First-principles data

According to r2SCAN+rVV10, Sr2TiO4 (001) [I4/mmm] covered by WO3 (001) [P4/nmm] has a work of separation of 0.437 J/m², a shortest distance across of 2.62 Å and an interface dipole of 1.43 eV.

At the r2SCAN+rVV10 level, GeTe (11-20) [R3m] covered by Mg (10-10) [P63/mmc] (remark: this method failed a lab check: work of separation) shows a work of separation of 1.07 J/m².

According to r2SCAN+rVV10, Fm-3m LiBr(100) on P42/nmc Zn3P2(100), fit 2 has a work of separation of 0.484 J/m², a shortest distance across of 2.58 Å and an interface dipole of -1.16 eV.

At the r2SCAN+rVV10 level, Pm-3m PrB6(111) on P63/m Si3N4(10-10) (remark: this method failed a lab check: work of separation) shows a work of separation of 1.87 J/m².

At the r2SCAN+rVV10 level, BN (0001) [P63/mmc] covered by K2S (111) [Fm-3m] shows a work of separation of 0.224 J/m², a shortest distance across of 3.10 Å and an interface dipole of -0.0858 eV.

According to r2SCAN+rVV10, AlGaN2 (010) [Pmc21] [wurtzite (10-10)] covered by LuS (100) [Fm-3m], lattice match 4 (remark: this method failed a lab check: work of separation) has a work of separation of 1.85 J/m².

At the r2SCAN+rVV10 level, Pt3Ge2 (100) [Pnma] covered by Au (111) [Fm-3m] shows a work of separation of 2.58 J/m², a shortest distance across of 2.67 Å and a contact potential of 0.0949 eV.

According to r2SCAN+rVV10, Pnma SrCO3(101) on Pbcn BiVO4(010) has a work of separation of 0.648 J/m², a shortest distance across of 2.40 Å and an interface dipole of -0.933 eV.

According to r2SCAN+rVV10, CdGeAs2 (100) [I-42d] covered by AlP (110) [F-43m] has a work of separation of 0.912 J/m², a shortest distance across of 2.35 Å and an interface dipole of 0.603 eV.

According to r2SCAN+rVV10, MgO2H2 (0001) [P-3m1] covered by Ti (10-11) [P63/mmc] (remark: this method failed a lab check: work of separation) has a work of separation of 0.690 J/m².

According to r2SCAN+rVV10, SrZrO3 (100) [Pm-3m] covered by NaF (100) [Fm-3m] has a work of separation of 0.749 J/m², a shortest distance across of 2.25 Å and an interface dipole of -0.751 eV.

At the r2SCAN+rVV10 level, SrS2 (112) [I4/mcm] covered by LiI (110) [Fm-3m], lattice match 2 shows a work of separation of 0.894 J/m², a shortest distance across of 2.37 Å and an interface dipole of 0.651 eV.